Compound & System & Theory & Remark & Result \\
\hline
a-Al₂O₃ (7.2 OH/nm²) & tetrakis(dimethylamido)zirconium adsorbed, 1.11 nm² supercell & transition-state theory on optB88-vdW//r²SCAN+rVV10 & not checked against measurements; crowded by its periodic images; includes a surface proton's move; one patch of a glass that a learned potential made; the slab has a lower form & Arrhenius activation energy of molecular desorption at 250 °C 2.07 eV; log10 k_des (k_des in s⁻¹) for desorption of the intact molecule at 150 °C -0.8; log10 k_des (k_des in s⁻¹) for desorption of the intact molecule at 250 °C 3.9; log10 k_des (k_des in s⁻¹) for desorption of the intact molecule at 350 °C 7.1; log10 k_des (k_des in s⁻¹) for desorption of the intact molecule at 450 °C 9.4 \\
bare Ru(0001) & tricarbonyl(trimethylenemethane)ruthenium adsorbed on a full inhibitor layer of butanal (bound by butanal → C4H7O* + ½ H2; 3.8 per nm²), 1.57 nm² cell & transition-state theory on optB88-vdW//r²SCAN+rVV10 & not checked against measurements; with estimated vibrations & Arrhenius activation energy of molecular desorption at 250 °C 0.62 eV; log10 k_des (k_des in s⁻¹) for desorption of the intact molecule at 150 °C 10.2; log10 k_des (k_des in s⁻¹) for desorption of the intact molecule at 250 °C 11.6; log10 k_des (k_des in s⁻¹) for desorption of the intact molecule at 350 °C 12.5 \\
amorphous SiO2 with 4.1 OH per nm² & (cyclopentadienyl)tris(dimethylamido)hafnium adsorbed on a full inhibitor layer of (dimethylamino)trimethylsilane (bound by SiMe3(NMe2) + H* → SiC3H9* + C2H7N; 2.8 per nm²), less one molecule per cell,, 1.45 nm² cell & transition-state theory on optB88-vdW//r²SCAN+rVV10 & not checked against measurements; one patch of a glass that a learned potential made; the slab has a lower form; with estimated vibrations & Arrhenius activation energy of molecular desorption at 250 °C 0.91 eV; log10 k_des (k_des in s⁻¹) for desorption of the intact molecule at 150 °C 8.2; log10 k_des (k_des in s⁻¹) for desorption of the intact molecule at 250 °C 10.3; log10 k_des (k_des in s⁻¹) for desorption of the intact molecule at 350 °C 11.7 \\
clean W(110) surface & tetrakis(dimethylamido)hafnium adsorbed on a full inhibitor layer of butyl(dimethylamino)dimethylsilane (bound by SiMe2(nBu)(NMe2) → SiC8H20N* + ½ H2; 2.0 per nm²), 1.48 nm² supercell & transition-state theory on optB88-vdW//r²SCAN+rVV10 & not checked against measurements; with estimated vibrations & Arrhenius activation energy of molecular desorption at 250 °C 1.09 eV; log10 k_des (k_des in s⁻¹) for desorption of the intact molecule at 150 °C 6.1; log10 k_des (k_des in s⁻¹) for desorption of the intact molecule at 250 °C 8.6; log10 k_des (k_des in s⁻¹) for desorption of the intact molecule at 350 °C 10.3 \\
bare Mo(110) & (benzene)(1,3-cyclohexadiene)ruthenium adsorbed, 1.12 nm² cell & transition-state theory on optB88-vdW//r²SCAN+rVV10 & not checked against measurements; crowded by its periodic images; the adsorbed molecule has a nearly broken bond & Arrhenius activation energy of molecular desorption at 250 °C 4.65 eV; log10 k_des (k_des in s⁻¹) for desorption of the intact molecule at 150 °C -36.0; log10 k_des (k_des in s⁻¹) for desorption of the intact molecule at 250 °C -25.4; log10 k_des (k_des in s⁻¹) for desorption of the intact molecule at 350 °C -18.2; log10 k_des (k_des in s⁻¹) for desorption of the intact molecule at 450 °C -13.0 \\
chlorinated monoclinic HfO2(-111), with 2.3 terminal Cl and 6.9 bridging Cl per nm² & bis(ethylcyclopentadienyl)ruthenium adsorbed, 1.31 nm² cell & transition-state theory on HSE06-D3(BJ)//r²SCAN+rVV10 & not checked against measurements; includes the strain of a crowded layer & Arrhenius activation energy of molecular desorption at 250 °C 0.75 eV; log10 k_des (k_des in s⁻¹) for desorption of the intact molecule at 150 °C 8.5; log10 k_des (k_des in s⁻¹) for desorption of the intact molecule at 250 °C 10.2; log10 k_des (k_des in s⁻¹) for desorption of the intact molecule at 350 °C 11.4; log10 k_des (k_des in s⁻¹) for desorption of the intact molecule at 450 °C 12.2 \\
amorphous Si3N4 with 4.3 NH2 and 4.3 NH per nm² & W(CO)6 adsorbed, 1.16 nm² cell & transition-state theory on optB88-vdW//r²SCAN+rVV10 & not checked against measurements; one patch of a glass that a learned potential made; the slab has a lower form & Arrhenius activation energy of molecular desorption at 250 °C 0.57 eV; log10 k_des (k_des in s⁻¹) for desorption of the intact molecule at 150 °C 10.0; log10 k_des (k_des in s⁻¹) for desorption of the intact molecule at 250 °C 11.4; log10 k_des (k_des in s⁻¹) for desorption of the intact molecule at 350 °C 12.2; log10 k_des (k_des in s⁻¹) for desorption of the intact molecule at 450 °C 12.8 \\
clean Cu(111) surface & tetrakis(dimethylamido)hafnium adsorbed on a full inhibitor layer of 2,2,6,6-tetramethyl-3,5-heptanedione (enol) (bound by Hthd → C11H19O2* + ½ H2; 1.3 per nm²), less one molecule per cell,, 1.48 nm² supercell & transition-state theory on rev-vdW-DF2//r²SCAN+rVV10 & not checked against measurements; with estimated vibrations & Arrhenius activation energy of molecular desorption at 250 °C 1.33 eV; log10 k_des (k_des in s⁻¹) for desorption of the intact molecule at 150 °C 6.4; log10 k_des (k_des in s⁻¹) for desorption of the intact molecule at 250 °C 9.5; log10 k_des (k_des in s⁻¹) for desorption of the intact molecule at 350 °C 11.5 \\
clean TiN(100) & W(CO)6 adsorbed on a full inhibitor layer of butanethiol (bound by BuSH → C4H9S* + ½ H2; 5.6 per nm²), less one molecule per cell,, 1.78 nm² supercell & transition-state theory on r²SCAN+rVV10 & not checked against measurements; a structure isn't fully relaxed; the reference layer relaxed to a lower form; with estimated vibrations & Arrhenius activation energy of molecular desorption at 250 °C 0.37 eV; log10 of the desorption prefactor of the molecularly adsorbed species in s⁻¹ at 250 °C 16.5; log10 k_des (k_des in s⁻¹) for desorption of the intact molecule at 150 °C 12.2; log10 k_des (k_des in s⁻¹) for desorption of the intact molecule at 250 °C 13.0 \\
clean Co(0001) surface & MoCl5 adsorbed on a full inhibitor layer of 3-hexyne (bound by hexyne → C6H9* + ½ H2; 3.4 per nm²), 1.47 nm² supercell & transition-state theory on optB88-vdW//r²SCAN+rVV10 & not checked against measurements; each molecule is taken to wait as the bound ion; the adsorbed precursor is ionized, so this holds only at about one per cell; with estimated vibrations & Arrhenius activation energy of molecular desorption at 400 °C 1.48 eV; log10 k_des (k_des in s⁻¹) for desorption of the intact molecule at 250 °C 2.6; log10 k_des (k_des in s⁻¹) for desorption of the intact molecule at 400 °C 5.8; log10 k_des (k_des in s⁻¹) for desorption of the intact molecule at 550 °C 7.8 \\
OH-terminated a-MoO₃ (4.1 OH/nm²) as a model for molybdenum native oxide & trimethoxy(propyl)silane adsorbed, 1.46 nm² supercell & transition-state theory on ωB97M-V//r²SCAN+rVV10 & not checked against measurements; one patch of a glass that a learned potential made & Arrhenius activation energy of molecular desorption at 250 °C 0.95 eV; log10 k_des (k_des in s⁻¹) for desorption of the intact molecule at 150 °C 8.3; log10 k_des (k_des in s⁻¹) for desorption of the intact molecule at 250 °C 10.5; log10 k_des (k_des in s⁻¹) for desorption of the intact molecule at 350 °C 12.0; log10 k_des (k_des in s⁻¹) for desorption of the intact molecule at 450 °C 13.0 \\